Simulation summary

| formula | symmetry | system | measured | theory | remark | result |
|---|---|---|---|---|---|---|
| HfAgNiAl | P63mc | - | - | MACE-MPA-0 (machine-learned potential) | - | elastic constant C44 52.08 GPa; Poisson's ratio (Hill average) 0.320; longitudinal speed of sound in a polycrystal 4.622 km/s; transverse speed of sound in a polycrystal 2.380 km/s; elastic Debye temperature 311.6 K |
| Mn₂PrGe₂ | I4/mmm | - | saturation moment per atom 0.78 μB (ThCr2Si2 type, powder, 4.2 K, at 20 kOe, Faraday method) | PBEsol+SOC | doubtful: the run may have ended in a false, metastable or unconverged electronic or spin state | net moment 1.13 μB/atom |
| Na₂KCsTe₂ | P4mm | ε_biax = +2.4% in the (110) plane, all other strains zero | - | DFT-r2SCAN | - | energy relative to the unstrained cell 5.034 meV/atom; mean in-plane stress, positive in tension 0.820 GPa |
| Sc2CuPd | Fm-3m | - | - | DFT-PBEsol | without LO-TO splitting | top optical phonon 242 cm-1 |